First-principles data

When Ba3Si4P6 (P21/m) is calculated with DFT (r2SCAN), the band gap pressure coefficient is -26.1 meV/GPa, the computed slope of Eg versus the natural logarithm of volume is 1.41 eV, the computed volume deformation potential of the minimum direct band gap is 1.41 eV and the incompressibility K is 54.0 GPa. We ran r2SCAN+rVV10 on Cs3Pr2HoSe6 (C2/m) and found that its formation energy from the elements is -2.02 eV/atom. When Sc4PdPt5 (C2/m) is calculated with DFT (r2SCAN), the unscreened Drude plasma frequency ħω_p is 3.67 eV, the minimum unscreened plasma energy over polarizations is 3.04 eV, the lowest plasmon frequency is 11.35 eV, the solar absorptance of an opaque sample is 42 %, the visible light transmittance of a 10 nm film is 23 % and the width of the hyperbolic frequency range is 0.00 eV. We ran r2SCAN+U on Ba2BiCoO5 (Cmc21) and found that its absolute value of eQV_zz/h at the cobalt nucleus is 74.3 MHz and its highest ν_NQR(Co) is 15.2 MHz.